Task: estimate the PET-MAD-S 1.6 (machine-learned potential) result for zirconium monocarbide (P-6m2).
Answer: energy relative to the rocksalt structure 776.3 meV/atom

Q: What does r²SCAN give for Al2 N1 P1 (P3m1) (-1% equibiaxial strain in (0001))?
A: The calculated band gap is 0.00 eV.

Task: estimate the PET-MAD-S 1.6 (machine-learned potential) result for In2Al3P4As (R3m) (remark: without LO-TO splitting).
Answer: top optical phonon 467 cm⁻¹

Task: estimate the GGA-PBE result for Al1 C1 Mo4 P2 (P-3m1).
Answer: lowest optical phonon at the zone centre (negative if imaginary) 68.11 cm⁻¹

Q: What does PET-OMat-S (machine-learned potential) give for ordered W0.5Mo0.5Ru3 (P-6m2) ((0001)-plane biaxial strain: +2%, cell clamped out of plane)?
A: The energy relative to the unstrained cell is 22.12 meV/atom and the mean in-plane stress, positive in tension is 11.43 GPa.

Task: estimate the GGA-PBEsol result for FeMn2Ni intermetallic (P2/m) (remark: doubtful).
Answer: net moment 0.30 μB per atom

Q: What does GGA-PBEsol give for niobium vanadium oxide (Nb3VO8) (C222)?
A: The calculated band gap is 0.00 eV.

Q: What does HSE06@PBE give for a sheet of Pb2Si4As3P3 (remark: doubtful)?
A: The electron affinity is 4.16 eV.

Task: estimate the Stillinger-Weber (force field) result for a 2D form of molybdenum diselenide (isotropic in-plane strain of +1%) (remark: without LO-TO splitting).
Answer: top optical phonon 404 cm⁻¹

Q: What does PBE+D3(BJ) give for ordered InSb0.25P0.75 (P-43m)?
A: The shear modulus (Hill average) is 26.52 GPa, the Young's modulus (Hill average) is 68.84 GPa, the elastic constant C11 is 79.81 GPa, the elastic constant C12 is 45.20 GPa, the elastic constant C44 is 35.31 GPa and the Poisson's ratio (Hill average) is 0.298.

Task: estimate the EAM (force field) result for Co3NiCu4 intermetallic (C2).
Answer: shear modulus (Hill average) 64.78 GPa, Young's modulus (Hill average) 168.6 GPa, Poisson's ratio (Hill average) 0.301, longitudinal speed of sound in a polycrystal 5.058 km/s, transverse speed of sound in a polycrystal 2.697 km/s and elastic Debye temperature 398.4 K

Task: estimate the r²SCAN result for Mo1 N6 Nb2 Ru1 Ta2 (P-6).
Answer: energy of formation -0.74 eV per atom

Task: estimate the r²SCAN result for Co3Pd intermetallic (Imm2) (NSP calculation).
Answer: calculated band gap 0.00 eV

Q: What does GGA-PBE give for cobalt nickel silicide (Co3Ni5Si8) (Pm) (uniaxial strain ε = +2% along [001])?
A: The lattice constant a is 5.276 Å, the lattice constant b is 3.100 Å, the lattice constant c is 11.82 Å, the density is 5.969 g/cm³, the mean distance to the nearest neighbour is 2.289 Å and the shortest distance from Co to its first shell of neighbours is 2.262 Å.

Q: What does r²SCAN give for LiBaNiF6 (P-31c)?
A: The net moment is 0.11 μB per atom.

Q: What does GGA-PBEsol give for niobium molybdenum nitride (NbMoN2) (P-6m2)?
A: The density of states within about 0.2 eV of the Fermi level is 0.440 states/eV per atom, the mean Fermi velocity is 4.037 10⁵ m/s, the shear modulus (Hill average) is 155.0 GPa, the Young's modulus (Hill average) is 405.8 GPa, the elastic constant C11 is 609.5 GPa and the elastic constant C12 is 237.0 GPa.